DFT results

Q: What does DFT (PBEsol) give for Cs4Mg2Zn2As3P (Fmm2)?
A: The density is 4.735 g/cm³, the mean distance to the nearest neighbour is 2.899 Å, the lattice constant a is 8.834 Å, the lattice constant b is 8.845 Å and the mean distance from the Zn site to its 4 nearest neighbours is 2.637 Å.